DFT results

GdRh3Si2 [P6/mmm] was studied in PBE, where its calculated band gap equals 0.00 eV. Within r2SCAN, Er5Rh2Zn2 [I4/mmm] is found to have an energy of formation of -0.63 eV/atom.